DFT results

crystal & space group & theory & remark & E_form [eV/atom] & measured \\
\hline
Ag3Cu2 & R-3m, no. 166 & r²SCAN+D4 & - & 0.11 & - \\
CoRu2PtNi3 & Imm2 & r²SCAN & - & 0.11 & - \\
MgGa2Te4 & I-42m, no. 121 & MACE-MPA-0 (machine-learned potential) & - & -0.50 & - \\
Hf3ZrS2Se6 & Pm & PET-MAD-S 1.6+D3(BJ) (machine-learned potential) & - & -1.64 & - \\
Sc2TiRu3Si3 & Amm2, no. 38 & MACE-MPA-0 (machine-learned potential) & - & -0.91 & - \\
TaIr2 & I41/amd & r²SCAN+SOC & doubtful: it includes the strain energy of another functional's geometry & -0.72 & - \\
LaAlPbGe & P3m1 & GGA-PBEsol & - & -0.34 & - \\
Mo3Cu & Pm-3n & MACE-MPA-0 (machine-learned potential) & - & 0.11 & - \\
Ca2Nb4Ir3Pt & Amm2 & r²SCAN & - & -0.54 & - \\
Ti2TaSi4Ge2 & C2, no. 5 & r²SCAN+D3(BJ) & - & -0.50 & - \\
LaPdSiGe & Amm2 & HSE & - & -0.96 & - \\
CuGe2P3 & Imm2, no. 44 & MS1 & doubtful: it includes the strain energy of another functional's geometry & -0.08 & - \\
Ca4PdAu2Ag & R-3m & optPBE-vdW & doubtful: it includes the strain energy of another functional's geometry & -0.73 & - \\
Ca4Cu8SiGeAs6 & I-42m, no. 121 & BEEF-vdW & - & -0.45 & - \\
Hf6C3N2O & C2/m, no. 12 & r²SCAN & - & -1.71 & - \\
NaO & P63/mmc, no. 194 & HSE & - & -1.04 & Na2O2 (P-62m): formation enthalpy -510.9 kJ/mol (298 K) \\